Calculations on Pt_Co substitutional defect at the interface between CoSi2(110) and Si(110) (1.59 × 10¹⁴ atoms per square centimeter) with HSE06 hybrid DFT (remark: the contact is strongly strained; an idealized interface; the same calculation in r2SCAN failed its lab check) yield a bulk-to-interface segregation energy ΔE_seg (CoSi2 bulk reference) of -0.06 eV.
Calculations on interfacial Te occupying an Ge-or-Si site in the CoSi2(001)/Si0.5Ge0.5(001) contact (0.81 × 10¹⁴ atoms per square centimeter) with r2SCAN meta-GGA (remark: the contact is strongly strained; an idealized interface; this method failed its lab check) yield a bulk-to-interface segregation energy ΔE_seg (Si0.5Ge0.5 bulk reference) of -1.31 eV and a bulk-to-interface segregation energy ΔE_seg (CoSi2 bulk reference) of -0.67 eV.
Calculations on Sn_Ga substitutional defect at the interface between Pt(110) and β-Ga2O3(100) (1.89 × 10¹⁴ atoms per square centimeter) with HSE06 hybrid DFT (remark: the reference site may not be converged; a lone dopant may differ; an idealized interface; the same calculation in r2SCAN failed its lab check on Si and Ge) yield a segregation energy relative to bulk β-Ga2O3 of -1.81 eV.
With r2SCAN meta-GGA, we obtain for the Se-for-As or Se-for-P substitution at the heterointerface of In0.5Al0.5As on (001)-oriented InP (0.72 × 10¹⁴ atoms per square centimeter) a bulk-to-interface segregation energy ΔE_seg (InP bulk reference) of 0.01 eV and a bulk-to-interface segregation energy ΔE_seg (In0.5Al0.5As bulk reference) of -0.12 eV.
With r2SCAN meta-GGA, we obtain for Al(001)/Si(001) interface with In on the Si site (0.42 × 10¹⁴ atoms per square centimeter) (remark: another sort of site lies lower; the contact is strongly strained; an idealized interface; this method failed its lab check) a dopant segregation energy (interface minus Si bulk) of -1.23 eV.
Calculations on S incorporated on the P sublattice at the In0.5Al0.5P-on-In0.5Ga0.5P(001) interface (0.78 × 10¹⁴ atoms per square centimeter) with r2SCAN meta-GGA yield a bulk-to-interface segregation energy ΔE_seg (In0.5Ga0.5P bulk reference) of 0.00 eV and a bulk-to-interface segregation energy ΔE_seg (In0.5Al0.5P bulk reference) of 0.00 eV.
With r2SCAN meta-GGA, we obtain for SiO2/Si(111):Sb_Si, interface site, abrupt model (0.65 × 10¹⁴ atoms per square centimeter) (remark: a nearly equal site gives another shift; an idealized interface; this method failed its lab check) a dopant segregation energy (interface minus Si bulk) of -0.07 eV.
Calculations on As in place of Si at the interface of Er3Si5(0001) on Si(111) (1.3×10¹⁴ per cm²) with HSE06 hybrid DFT (remark: a lone dopant may differ; an idealized interface; the same calculation in r2SCAN failed its lab check) yield a dopant segregation energy (interface minus Si bulk) of -0.88 eV, a bulk-to-interface segregation energy ΔE_seg (Er3Si5 bulk reference) of 0.52 eV and a partitioning energy (bulk Er3Si5 minus bulk Si) of -1.40 eV.
Calculations on La_Ni substitutional defect at the interface between NiSi(001) and Si(001) (1.12 × 10¹⁴ atoms per square centimeter) with r2SCAN meta-GGA (remark: another sort of site lies lower; the contact is strongly strained; an idealized interface; this method failed its lab check) yield a bulk-to-interface segregation energy ΔE_seg (NiSi bulk reference) of -3.94 eV.
With r2SCAN meta-GGA, we obtain for Sb in place of Si at the interface of NiSi2(111) on Si(111), type A (1.95×10¹⁴ per cm²) (remark: a nearly equal site gives another shift; a lone dopant may differ; an idealized interface; this method failed its lab check) a dopant segregation energy (interface minus Si bulk) of -0.56 eV, a bulk-to-interface segregation energy ΔE_seg (NiSi2 bulk reference) of -1.34 eV, a partitioning energy (bulk NiSi2 minus bulk Si) of 0.78 eV and an n-SBH shift relative to the undoped interface of -0.26 eV.
Calculations on As_Ge or As_Si at the Si0.75Ge0.25/Si(110) interface (1.19 × 10¹⁴ atoms per square centimeter) with HSE06 hybrid DFT (remark: the alloy is an ordered stand-in) yield a dopant segregation energy (interface minus Si bulk) of -0.03 eV, a bulk-to-interface segregation energy ΔE_seg (Si0.75Ge0.25 bulk reference) of 0.02 eV and a partitioning energy (bulk Si0.75Ge0.25 minus bulk Si) of -0.05 eV.
With r2SCAN meta-GGA, we obtain for the Sc-for-Ga or Sc-for-In substitution at the heterointerface of In0.25Ga0.75N on (0001)-oriented GaN (2.85 × 10¹⁴ atoms per square centimeter) (remark: a nearly equal site gives another shift) a bulk-to-interface segregation energy ΔE_seg (GaN bulk reference) of -0.11 eV, a bulk-to-interface segregation energy ΔE_seg (In0.25Ga0.75N bulk reference) of -0.03 eV, a dopant energy in bulk In0.25Ga0.75N relative to bulk GaN of -0.08 eV and a change in the band discontinuities ΔE_v and ΔE_c (In0.25Ga0.75N minus GaN) of 0.13 eV.